Simulation summary

HoSe2 (space group P4/nmm), holes
functional: r2SCAN + SOC
remark: The undoped crystal's own electrons and holes change the coefficient by 10 μV/K or more up to 10²⁰ per cm³ at 300 K, up to 10²¹ at 600 K and up to 10²¹ at 900 K, and the second set's often at heavier doping and lower temperature too. Those values hang on the overlap, and on giving electrons and holes the same relaxation time. r2SCAN can close a real gap
peak relaxation-time-normalized power factor at 300 K: 0.076 ×10¹⁰ W/(m K² s)
peak relaxation-time-normalized power factor at 600 K: 0.041 ×10¹⁰ W/(m K² s)
peak relaxation-time-normalized power factor at 900 K: 0.11 ×10¹⁰ W/(m K² s)